First-principles data

[MACE-MPA-0 (machine-learned potential)] Zr2HCl (P-4m2), Ti substituting for Zr, 1 in 16 (remark: doubtful: it relaxed to a cell whose proportions differ from the given one's by over 8%): substitution energy E_sub = 0.29 eV
[PBEsol] Al3S4 (#141), Pb replacing Al (6-fold site), 1 out of 12: mean density of states in a window of roughly ±0.4 eV centred on EF = 0.213 states/eV per atom
[LDA] WMoTe4 (#187): shear modulus (VRH average) = 38.67 GPa, E_Hill = 90.57 GPa, elastic stiffness constant C11 = 147.0 GPa, elastic stiffness constant C12 = 30.46 GPa
[r2SCAN] naquite (FeSi), Co replacing Fe, 1 out of 16 (remark: doubtful: the moment doesn't fit the electron count, so bands are partly filled on this k-mesh): total spin magnetic moment of the cell = 15.96 μ_B, largest local spin magnetic moment μ_spin = 1.390 μ_B
[PBE] Sc2Ni2Sn (#127): mean density of states in a window of roughly ±0.2 eV centred on EF = 0.657 states/eV per atom
[rSCAN] TaTe2 (#194), 2D sheet, 2 layers thick: vacuum work function = 5.11 eV
[PBEsol] B2 AuMg (Pm-3m), (110) surface, 9.2 Å film: vacuum work function = 4.16 eV
[PBEsol] rutile RuO2, neutral missing Ru atom, supercell of 24 atoms: average displacement of first-nearest-neighbor atoms away from the defect site = 0.187 Å, largest displacement magnitude among host-lattice atoms = 0.227 Å
[PBE] TaWMo (#156): lattice parameter along the a axis = 4.533 Å, lattice parameter c = 2.795 Å, density = 15.38 g/cm³, ⟨dNN⟩ = 2.767 Å, closest atom–atom distance = 2.762 Å
[PBE+D3(BJ)] TaMoS4 (#187), vanadium replacing Ta, 1 out of 4: mean density of states in a window of roughly ±0.4 eV centred on EF = 0.315 states/eV per atom, near-EF spin polarization = -7.06 %, total spin magnetic moment of the cell = 1.539 μ_B, largest local spin magnetic moment μ_spin = 0.840 μ_B
[PBEsol] ScTaO4 (P21): average distance from Sc to its 7 nearest neighbors = 2.157 Å
[PBE] NbCrP (Pnma), (001) surface, 3.7 Å film: calculated bandgap = 0.00 eV
[PBE] double perovskite Ba2NaOsO6: largest local spin magnetic moment μ_spin = 0.249 μ_B
[r2SCAN+D3(BJ)-ATM] Cd5SSe4 (#44), (100) slab, thickness t = 6.5 Å (remark: doubtful: it includes the strain energy of another functional's geometry): surface energy = 0.50 J m-2
[PBE] ZrCuSi2 (P4/nmm), Ge substituting for Si (4-fold site), under -1% of biaxial strain in the (001) plane (on the ordered crystal's own axes), 1 in 16: mean density of states in a window of roughly ±0.4 eV centred on EF = 0.344 states/eV per atom
[HSE06] Cd2Zn3S3Se2 (#8), As replacing S (next to 4 Zn), 1 out of 9 (remark: doubtful): total spin magnetic moment of the cell = 0.000 μ_B, largest local spin magnetic moment μ_spin = 0.062 μ_B
[PBE] L12 AuPd3 (Pm-3m), (111) surface, 11.3 Å film: vacuum work function = 5.29 eV
[LDA] L10 PdZn (#123), (101) slab, thickness t = 8.9 Å (remark: doubtful): mean density of states in a window of roughly ±0.2 eV centred on EF = 0.305 states/eV per atom
[PBEsol] PtPdGeSi (Pmn21), (100) surface, 5.4 Å film: surface energy = 1.52 J m-2
[PBEsol] alpha-PbO2-type GeO2 (#60), Ag replacing Ge, 1 out of 8: lattice parameter along the a axis = 4.358 Å, lattice constant b = 5.420 Å, lattice parameter c = 4.831 Å, avg. dopant–NN distance (6 neighbors) = 2.038 Å, volume change per atom = 3.318 %
[RPBE] GeSi5N8 (#82), neutral missing Si atom (site 1 of 2), supercell of 28 atoms: total spin magnetic moment of the cell = 4 μ_B, largest local spin magnetic moment μ_spin = 0.431 μ_B
[PBEsol] CoAl3 (Pm-3m): volume per atom = 13.4 Å³ per atom
[LDA] hexagonal close-packed Ti, neutral interstitial O atom, 36-atom simulation cell, with respect to the elemental phases (remark: doubtful: it includes the strain energy of another functional's geometry): defect formation energy = -6.65 eV
[HSE06] Al5InAs6 (#8), (010) slab, thickness t = 12.2 Å: calculated bandgap = 1.61 eV
[HSE06@PBE] K3TaSb2O9 (#65): calculated bandgap = 2.23 eV
[PBE+D3(BJ)] Bi3SbTe6 (#8), 2D sheet, 2 layers thick (remark: doubtful): ionization potential = 4.92 eV
[PBEsol] Ni2PdSb4 (C2/m), (001) surface, 10.6 Å film: ⟨dNN⟩ = 2.553 Å, slab thickness between the outermost nuclei = 8.801 Å, closest atom–atom distance = 2.425 Å
[PET-OMAD-S (machine-learned potential)] zinc-blende SnGe: volume per atom = 28.5 Å³ per atom
[PBE+D3(BJ)] PtSSe (#164), neutral S interstitial, supercell of 24 atoms: largest displacement magnitude among host-lattice atoms = 0.729 Å
[r2SCAN] double perovskite Ca2MgWO6: enthalpy of formation = -3.04 eV atom⁻¹
[MACE-MPA-0+D3(BJ) (machine-learned potential)] HfTiO4 (#119) (remark: doubtful: the cell and its end members may not have kept one structure): enthalpy of mixing ΔH_mix from the I41/amd end members TiO2 and HfO2 = 15.08 meV atom⁻¹
[MACE-MPA-0 (machine-learned potential)] TiZr2N3 (P-3m1), neutral Zr vacancy, 24-atom cell, from the pure elements: defect formation energy = 3.08 eV